DFT results

Compound, Case, Theory, Remark, ¹⁷O C_Q [MHz]
amorphous InGaZnO4 (a-InGaZnO4), "O atom (bonded to 1 In, 1 Ga and 2 Zn; 2.66 Å from the defect) at interstitial H (charge -1; as H on metal; nearest metals Zn at 1.7 Å, In at 1.8 Å, Ga at 2.9 Å, Zn at 3.0 Å and In at 3.2 Å)", HSE06 on r2SCAN geometries, such values missed their lab check; a learned potential made the glass; usually not the lowest form at this charge; includes a lasting rearrangement of the glass, 3.68